First-principles data

DFT-LDA gives the (11-20) surface of trigonal MoZnInF6 [P312] (11.0 Å thick layer) an E_vac − E_CBM of 3.73 eV. HSE06 hybrid DFT predicts that Ag3InP2O8 [C2/m] has a formation energy from the elements of -1.63 eV/atom.